Simulation summary

amorphous phase of InGaZnO4 (270 K/ps quench), Ga atom (bonded to 5 O; to 4 O without the defect; 3.26 Å from the defect) at an O vacancy holding one H (charge +1; as H on metal; the missing O was bonded to 2 In, 1 Ga and 1 Zn; nearest metals In at 2.0 Å, Zn at 2.2 Å, In at 2.8 Å, Ga at 3.3 Å and Ga at 3.5 Å) by r2SCAN meta-GGA (remark: not checked against measurements; a learned potential made the glass; includes a lasting rearrangement of the glass; without the cell's charged background, about 0.2 eV higher per unit of positive charge; with the core hole its sign may differ) => Ga 1s BE shift (initial state only) vs. mean Ga BE of the defect-free film 0.16 eV, initial-state Ga 1s core-level binding energy shift relative to the same atom in the defect-free structure -0.07 eV